First-principles data

r²SCAN+rVV10 predicts that CoTeSe (P3m1) has a Fermi-level density of states of 0.48 per eV per atom. DFT-r2SCAN predicts that PdCoTa (Cmcm) has a Fermi-level density of states of 0.46 per eV per atom. DFT-r2SCAN predicts that Ga5AuCa2 (Cmcm) has a Fermi-level density of states of 0.32 per eV per atom. DFT-r2SCAN gives 4H-RhBaO3 a Fermi-level density of states of 0.49 per eV per atom.